In the lab, SiO2 (amorphous) shows an electron affinity of 0.9 eV (298 K). When the (0001) facet of α-quartz silica (d_slab = 5.4 Å) is calculated with PBE+D3, the electron affinity is 4.89 eV. As measured, CdS (wurtzite, P63mc) has an electron affinity of 4.73 eV. We ran PBE on the (10-10) facet of CdS (cadmium sulfide) (space group P6_3mc) (d_slab = 7.3 Å) and found that its electron affinity is 4.46 eV.